Calculated properties

r2SCAN meta-GGA gives AgAu<sub>3</sub>In<sub>4</sub>O<sub>8</sub> (space group Imm2, #44) (remark: doubtful: the gap is so narrow that the bands may be inverted) a hole mass (harmonic mean over directions) of 0.583 m_e.

r2SCAN meta-GGA gives TaNb<sub>2</sub>MoC<sub>4</sub> (space group P1, #1) (atomic ordering with Cm symmetry) (remark: doubtful: the cells may differ in a second way, such as a distortion that only some of them made, so their differences needn't come from the stated change) a density of states within about 0.4 eV of the Fermi level of 0.292 states/eV per atom and an energy relative to the C2/m order of -2.828 meV/atom.

LDA (VWN) predicts that PbMoO4 (space group I41/amd) has a calculated band gap of 3.0 eV.

DFT (PBEsol) gives Al<sub>4</sub>GaN<sub>4</sub>As (space group I-4m2, #119) (uniaxial strain ε = +1.5% along [001]) a density of states within about 0.2 eV of the Fermi level of 0.135 states/eV per atom, an energy relative to the unstrained cell of 1.033 meV/atom and a uniaxial stress, positive in tension of 1.566 GPa.

B3PW91 predicts that HgBe3S3Se (space group Pmm2) has a calculated smallest direct gap of 3.174 eV.

SevenNet-l3i5 (machine-learned potential) gives BaGa2P2O7 (space group R32) (remark: doubtful: the cell's symmetry or starting geometry may have kept it from a lower structure) a formation energy of -2.0 eV/atom.

GW (G0W0@r2SCAN) gives Sr<sub>3</sub>NiPtO<sub>6</sub> (space group R-3c, #167) a calculated band gap of 4.2 eV.

vdW-DF-cx gives In<sub>3</sub>GaTeSe<sub>2</sub>S (space group Cm, #8) (Cm site ordering, fraction of unlike pairs = 50%) (remark: doubtful: it includes the strain energy of another functional's geometry) an energy relative to the Pm order of 5.034 meV/atom.

M08-HX predicts that YInCu<sub>2</sub>Te<sub>4</sub> (space group P2/m, #10) has a calculated band gap of 2.8 eV.

r2SCAN meta-GGA gives Sn<sub>2</sub>Te<sub>3</sub> (space group P1, #1) a volume of 35 Å³/atom.

HSE06 hybrid DFT predicts that Ni<sub>5</sub>Pd (space group P4/mmm, #123) has a magnetic moment of 0.8 μB/atom.

DFT (PBEsol) gives Cu<sub>3</sub>VSSe<sub>3</sub> (space group R3m, #160) (remark: without LO-TO splitting) a highest zone-center phonon of 427 cm-1.

SCAN predicts that PdPt<sub>2</sub>PTe (space group P2<sub>1</sub>/m, #11) has a density of states within about 0.2 eV of the Fermi level of 0.410 states/eV per atom.

HSE06 hybrid DFT predicts that Ag<sub>2</sub>Al<sub>2</sub>STe<sub>3</sub> (space group P1, #1) has a lattice constant a of 6.173 Å, a lattice constant b of 6.290 Å, a lattice constant c of 7.214 Å, a density of 5.044 g/cm³ and a mean distance to the nearest neighbour of 2.491 Å.

r2SCAN meta-GGA gives Mn<sub>2</sub>HgGa (space group P4/mmm, #123) (using the Mn<sub>2</sub>ZnGa cell parameters) a density of states within about 0.2 eV of the Fermi level of 0.499 states/eV per atom, a mean Fermi velocity of 4.488 10⁵ m/s, a spin polarisation near the Fermi level of -30.30 % and a largest spin moment on one atom of 3.079 μB.

r2SCAN meta-GGA predicts that InSb2Se (space group P-1) has a volume of 35 Å³/atom.